First-principles data

* LiInS2 in I41/amd: r2SCAN with the gap of HSE06, with independent particles highest principal refractive index n_max (λ → ∞) 2.56, single-oscillator energy E0 5.8 eV